Simulation summary

Ti2Bi in #139 by r2SCAN meta-GGA → ρλ along the worst axis 126 ×10⁻¹⁶ Ω m²
MgRhGa2 in #63 by r2SCAN meta-GGA → ρλ along the worst axis 22.4 ×10⁻¹⁶ Ω m²
Sr3Ga2Al3 in #194 by r2SCAN meta-GGA → ρλ along the worst axis 33.8 ×10⁻¹⁶ Ω m²
ZrNiAs in #194 by r2SCAN meta-GGA → ρλ along the worst axis 14.7 ×10⁻¹⁶ Ω m²
Ag2Zn3 in Immm by r2SCAN meta-GGA → ρλ along the worst axis 10.8 ×10⁻¹⁶ Ω m²
KZn2Ge2 in #139 by r2SCAN meta-GGA → ρλ along the worst axis 25.6 ×10⁻¹⁶ Ω m²
La8Sb4Te3 in #12 by r²SCAN+rVV10 → ρλ along the worst axis 37.5 ×10⁻¹⁶ Ω m²
Ag3Au3Sn2 in #12 by r2SCAN meta-GGA → ρλ along the worst axis 12.8 ×10⁻¹⁶ Ω m²
YIr3Ge2 in #191 by r2SCAN meta-GGA → ρλ along the worst axis 39.3 ×10⁻¹⁶ Ω m²
MgIn4Ga in #12 by r2SCAN meta-GGA → ρλ along the worst axis 9.81 ×10⁻¹⁶ Ω m²
Ba2Pt5Au5 in #47 by r2SCAN meta-GGA → ρλ along the worst axis 26.4 ×10⁻¹⁶ Ω m²
YFeB14 in #74 by r2SCAN meta-GGA → ρλ along the worst axis 96.8 ×10⁻¹⁶ Ω m²